In<sub>3</sub>Al<sub>2</sub>Sb<sub>2</sub>As<sub>3</sub> (R3m, rhombohedral), -1% uniaxial strain along [1-100]
functional: HSE06
calculated smallest direct gap: 0.186 eV
energy relative to the unstrained cell: 0.826 meV/atom
uniaxial stress, positive in tension: -0.871 GPa

MgAl<sub>2</sub>Se<sub>4</sub> (I-42m, tetragonal), +3% biaxial strain in the (001) plane
functional: GW (G0W0 from r2SCAN)
calculated smallest direct gap: 3.636 eV